Calculated properties

## NiAs-type magnesium telluride, +1% biaxial strain in the (10-10) plane
PBEsol results
directional harmonic mean hole mass ⟨1/m_h*⟩⁻¹: 0.312 m₀
E(ε) − E(0): 1.346 meV/atom
mean biaxial stress (tension positive): 0.857 GPa